First-principles data

Q: What does r2SCAN+rVV10 give for GaAl3O6 (R3)?
A: The E_ST (hole) is 0.80 eV and the self-trapped hole level depth is 2.30 eV.

Task: estimate the r2SCAN result for PbAl12O19 (P6_3/mmc).
Answer: E_ST (hole) 0.54 eV and self-trapped hole level depth 1.63 eV

Task: estimate the r2SCAN result for KSiBO4 (P-6).
Answer: E_ST (hole) 1.20 eV and self-trapped hole level depth 2.82 eV

Task: estimate the r2SCAN result for AgReO4 (I41/a).
Answer: E_ST (hole) 0.25 eV and self-trapped hole level depth 0.78 eV

Task: estimate the r2SCAN result for spinel CdAl2O4 (Fd-3m).
Answer: E_ST (hole) 0.33 eV and self-trapped hole level depth 0.94 eV

Task: estimate the r2SCAN result for Na4O(SO4) (I-4).
Answer: E_ST (hole) 0.70 eV and self-trapped hole level depth 1.58 eV

Task: estimate the r2SCAN result for rock-salt RbF (Fm-3m).
Answer: E_ST (hole) 1.20 eV and self-trapped hole level depth 4.22 eV

Task: estimate the r2SCAN+rVV10 result for Sr2HfSiO6 (Fm-3m).
Answer: E_ST (hole) 0.23 eV and self-trapped hole level depth 1.21 eV